Calculated properties

Q: What does DFT-r2SCAN give for the (100) surface of AgIn8 (space group I4/mmm) (14.7 Å film)?
A: The surface energy γ is 0.4 J m-2.

Q: What does DFT-PBEsol give for the (001) face of YAl (space group Cmcm) (6.6 Å slab)?
A: The surface energy γ is 1.3 J m-2.

Task: estimate the DFT-PBEsol result for the (11-20) face of Cu₃Al₄ (space group R-3m) (4.2 Å slab).
Answer: surface energy γ 1.4 J m-2

Task: estimate the SCAN result for the (001) surface of β-PbO2 (space group P42/mnm) (6.8 Å film) (remark: doubtful: it includes the strain energy of another functional's geometry).
Answer: surface energy γ 1.4 J m-2

Task: estimate the DFT-HSE06 result for the (11-20) surface of TaNbC2 (space group R3m) (9.3 Å film) (remark: doubtful: it includes the strain energy of another functional's geometry).
Answer: surface energy γ 3.6 J m-2

Task: estimate the MS1 result for the (11-20) face of YAuSi (space group P-6m2) (10.7 Å slab) (remark: doubtful: it includes the strain energy of another functional's geometry).
Answer: surface energy γ 1.5 J m-2

Q: What does LDA+U give for the (100) face of KH₂MnPO₅ (space group Pmn2₁) (11.3 Å slab) (remark: not the ground state; doubtful: it includes the strain energy of another functional's geometry)?
A: The surface energy γ is 0.7 J m-2.

Q: What does r2SCAN+SOC give for the (001) face of Ti₃Nb₂C₄ (space group C2/m) (13.1 Å slab) (remark: doubtful: it includes the strain energy of another functional's geometry)?
A: The surface energy γ is 2.5 J m-2.

Task: estimate the DFT-PBEsol result for the (110) face of MgIrZn (space group I4mm) (17.8 Å slab).
Answer: surface energy γ 1.6 J m-2

Task: estimate the DFT-PBEsol result for the (110) surface of Ti3Fe2Ga (space group P4/mmm) (4.1 Å film).
Answer: surface energy γ 2.1 J m-2

Q: What does DFT-HSE06 give for the (11-20) face of ZrCuSn (space group P6₃mc) (6.6 Å slab) (remark: doubtful: it includes the strain energy of another functional's geometry)?
A: The surface energy γ is 1.6 J m-2.

Q: What does DFT-PBEsol give for the (010) face of Mg₅Rh₆Si (space group Cmmm) (12.9 Å slab)?
A: The surface energy γ is 1.6 J m-2.

Task: estimate the DFT-HSE06 result for the (11-20) surface of LaPt4CuGa2 (space group R-3m) (8.5 Å film) (remark: doubtful: it includes the strain energy of another functional's geometry).
Answer: surface energy γ 1.3 J m-2

Task: estimate the HSE12s result for the (11-20) face of Mo₂CoNiSi₂ (space group R3m) (3.9 Å slab) (remark: doubtful: it includes the strain energy of another functional's geometry).
Answer: surface energy γ 2.1 J m-2

Q: What does DFT-PBEsol give for the (110) face of ThS₂ (space group Fm-3m) (11.7 Å slab)?
A: The surface energy γ is 0.8 J m-2.

Task: estimate the OFR2 result for the (100) face of Ag₄Zn₅ (space group I4/mmm) (16.5 Å slab) (remark: doubtful: it includes the strain energy of another functional's geometry).
Answer: surface energy γ 1.1 J m-2